DFT results

Cr2Pd9Zn [P4/mmm, tetragonal] by DFT-r2SCAN => unsigned quadrupole coupling constant (QCC) of Zn 0.467 MHz, highest-frequency Zn NQR line 0.140 MHz
BaBr6CsSc [P-31c, trigonal] by r2SCAN+rVV10 => unsigned quadrupole coupling constant (QCC) of Ba 33.7 MHz, highest-frequency Ba NQR line 16.9 MHz, scandium electric field gradient (V_zz) -0.32 ×10²¹ V/m², asymmetry parameter η of the Sc EFG tensor 0.00, unsigned quadrupole coupling constant (QCC) of Sc 1.70 MHz, highest-frequency Sc NQR line 0.363 MHz
Ga4LaPd [Cmcm, orthorhombic] by DFT-r2SCAN => unsigned quadrupole coupling constant (QCC) of Pd 21.7 MHz, highest-frequency Pd NQR line 5.84 MHz
AlCuNi6 [P4/mmm, tetragonal] by DFT-r2SCAN => unsigned quadrupole coupling constant (QCC) of Al 0.784 MHz, highest-frequency Al NQR line 0.235 MHz